the TaCl4 adsorbate on an ε-TaN(10-11) slab with N termination was studied in rev-vdW-DF2 (remark: this method missed its lab check), where its chemisorption or physisorption energy (negative if bound) equals -5.15 eV and its formation energy relative to Ta(s), HCl(g) and H2(g) equals -7.41 eV.

MoO2Cl2 adsorbed on a full inhibitor layer of dichlorodimethylsilane (bound by SiMe2Cl2 + H* → SiC2H6Cl* + HCl; 2.6 per nm²) on amorphous Si3N4 surface with 4.3 NH2 nm⁻² and 4.3 NH nm⁻² (1.16 nm² slab cell, gas phase at 10 Pa) was studied in transition-state theory on r2SCAN+rVV10 (remark: not checked against measurements; one patch of a glass that a learned potential made; the slab has a lower form; with estimated vibrations), where its log10 of the equilibrium fractional coverage by the intact molecule at 400 °C, ignoring reactions equals -8.6.